r2SCAN+rVV10 run on Sr-doped polar orthorhombic Hf0.5Zr0.5O2 (Pca2₁) with Sr on 6.25% of cation sites and charge-compensating vacancies on 3.12% of O sites, lattice-matched to the polar phase's (001) plane under -2% biaxial strain, own minimum-energy orientation, cation disorder from a single Hf15Zr15Sr2O62 SQS finished: Q_Bader(Sr), mean = 1.60 e, Q_Bader(Hf), mean = 2.72 e, Q_Bader(Zr), mean = 2.67 e, Q_Bader(O), mean = -1.36 e
r2SCAN+rVV10 run on t-HfO2 (space group P42/nmc) with 3.12% Sr on cation sites, 1.56% compensating V_O and 3.12% uncompensated V_O, each per O site, no applied stress, one SQS realization with cell contents Hf31SrO61 (remark: the tetragonal cell is distorted, and is tetragonal only on average) finished: Q_Bader(Sr), mean = 1.60 e, Q_Bader(Hf), mean = 2.65 e, Q_Bader(O), mean = -1.37 e
r2SCAN+rVV10 run on polar orthorhombic (Pca21) Hf0.5Zr0.5O2 with Sr on 3.12% of the cation sites, compensating vacancies on 1.56% of the O sites and uncompensated vacancies on 3.12% of the O sites, stress-free, one quasi-random Zr16Hf15SrO61 cell finished: Q_Bader(Sr), mean = 1.52 e, Q_Bader(Hf), mean = 2.71 e, Q_Bader(Zr), mean = 2.56 e, Q_Bader(O), mean = -1.36 e